According to HSE06, the (100) face of NiPtCo2 (space group I4/mmm, #139) (5.4 Å film) has a calculated E_g of 0.00 eV.
According to HSE06, ordered HgSe0.5Te0.5 (space group Pmn21, #31) has a calculated E_g of 0.00 eV.